Compound; System; Theory; Remark; Isotropic hyperfine coupling constant of ¹⁷⁷Hf [MHz]; Dipolar ¹⁷⁷Hf hyperfine coupling constant T (A∥ = a_iso + 2T) [MHz]
monoclinic HfO2; defect pair of La on the Hf site and F on the O site (La(Hf)–F(O)), charge -1, spin 1/2, on the O site with 3 Hf at a mean 2.08 Å, about C1 symmetry, nucleus: Hf with 7 O at 2.05 to 2.23 Å, 3.54 Å from the atom with the most spin; DD-PBE0 on HSE06 geometries; "hardly checked against measurements for such a metal; this charge is never the stable one; the orbital term is left out, and may be large; the isotropic part lacks core polarization"; 13.1; -0.37